| Formula | Space group | Theory | Reflectance at 589 nm [%] | Extinction coefficient at 589 nm | Refractive index at 193 nm | Extinction coefficient at 193 nm |
|---|---|---|---|---|---|---|
| GeH4 | Pmma | DFT-LDA | 11.09 | 0.731 | 1.395 | 1.216 |